{"compound": "LaRh", "space_group": "P63/mmc", "method": "DFT (r2SCAN)", "volume [A^3/atom]": 29.9}